DFT results

crystal  symmetry  case  method  result  experiment
Ca2TiGeN4  No. 82  -3% uniaxial strain along [100], other dimensions held  PET-OMAD-S+D3(BJ) (machine-learned potential)  energy relative to the unstrained cell 10.74 meV/atom; uniaxial stress, positive in tension -8.943 GPa  -
Hf2GeSiO8  No. 119  -  PBE0@PBE  calculated smallest direct gap 7.624 eV  -
ZrPtS4  No. 10  -  PBE+D3(BJ)  formation energy -0.98 eV/atom  -
Mg2HfTiO6  No. 225  -  PBE  calculated band gap 1.24 eV  -
LaAlZrO5  No. 38  at 6 GPa  LDA  mean electron effective mass 0.60 m_e  -
hafnium(IV) silicate  No. 65  -  rSCAN  calculated band gap 2.42 eV  HfSiO4 (amorphous): band gap 6.0 eV
cadmium difluoride  -  2D sheet, +3.2% uniaxial strain along a shortest lattice vector  PBE+D3  lowest optical phonon at the zone centre (negative if imaginary) 220.9 cm⁻¹  -
BST 50/50  No. 44  +1.2% uniaxial strain along [100]  PBE  calculated band gap 2.09 eV  Ba0.5Sr0.5TiO3 (alloy, Pm-3m): optical gap 3.2 eV (film, spin-coated at 8000 rpm on Si, annealed at 850 C, Tauc plot from reflectance)